Calculated properties

monoclinic hafnium dioxide, pair made of a substitutional niobium impurity at the hafnium site and a substitutional zirconium impurity at the hafnium site (NbHf–ZrHf), charge 0, spin 1/2, about C1 symmetry, nucleus: Hf with 7 O at 2.05 to 2.24 Å, 3.39 Å from the atom with the most spin by DFT-HSE06 (remark: hardly checked against measurements for such a metal; the isotropic part lacks core polarization) → principal ¹⁷⁷Hf hyperfine value (smallest in size) 5.19 MHz, principal ¹⁷⁷Hf hyperfine value (middle in size) 5.89 MHz, principal ¹⁷⁷Hf hyperfine value (largest in size) 7.00 MHz